QSGW with the vertex gives Cu₂ZnSiS₄ [Pmn2₁] a least direct gap by QSGW with the vertex of 2.90 eV. Measurements on it find a smallest direct gap of 3.32 eV (wurtz-stannite, 300 K).